Calculated properties

compound & symmetry & case & theory & substitution energy E$_{sub}$ [eV] \\
\hline
Th$_{2}$Ga & I4/mcm, tetragonal & zinc incorporated on the gallium sublattice, 1/8 substitution & r²SCAN+D4 & 0.80 \\